Computed values

ordered Na$_{0.5}$Li$_{0.5}$Se in #156 by HSEsol → theoretical energy gap 1.17 eV
ordered PbS$_{0.6}$Se$_{0.4}$ in #166 by rSCAN → theoretical energy gap 0.52 eV
O$_{6}$SnSr$_{2}$Ti in #123 by revPBE → theoretical energy gap 1.99 eV
Al$_{3}$IrNiRh in #99 by LDA (VWN) → theoretical energy gap 0.00 eV
ordered Sn$_{0.5}$Si$_{0.5}$O$_{2}$ in #166 by DFT-PBE → theoretical energy gap 1.65 eV
wurtzite aluminium nitride by GW (G0W0 from PBE) → theoretical energy gap 5.79 eV [lab value: band gap = 6.0 eV (wurtzite, 300 K)]
tungsten telluride, nanosheet, ε$_{biax}$ = -0.8% in plane by WC → theoretical energy gap 1.25 eV
Fe$_{3}$O$_{10}$P$_{2}$ in #12, uniaxial strain ∥ [100]: +2% by BLYP → theoretical energy gap 0.00 eV
Li2Ag4PtNi in R-3m, on the lattice of Li2Mg4PtNi by DFT-PBE → theoretical energy gap 0.00 eV
trizirconium tetranitride in #220 by DFT-PBE → theoretical energy gap 1.50 eV [lab value: Zr3N4 (phase not stated): band gap = 2.2 eV (approximate value)]
LiAlTi2O6 in Pmm2, at 9 GPa by DFT-PBE → theoretical energy gap 1.55 eV
BiO$_{6}$ScSr$_{2}$ in #123 by vdW-DF2 → theoretical energy gap 0.00 eV